D022 TaPd3 (I4/mmm), Ag substituting for Pd (site 2 of 2), 1 in 27 / HLE17 / mean density of states in a window of roughly ±0.4 eV centred on E$_F$: 0.531 states/eV per atom